Simulation summary

DFT (LDA) gives Sn₂Pb₃Se₃S₂ [Cm] (remark: doubtful: it includes the strain energy of another functional's geometry) an enthalpy of mixing ΔH_mix from the C2/m end members Pb₃Sn₂S₅ and Pb₃Sn₂Se₅ of 10.03 meV/atom.

DFT (r2SCAN) predicts that Sn₂Pb₃Se₄S [Cm] has an enthalpy of mixing ΔH_mix from the C2/m end members Pb₃Sn₂S₅ and Pb₃Sn₂Se₅ of 2.232 meV/atom.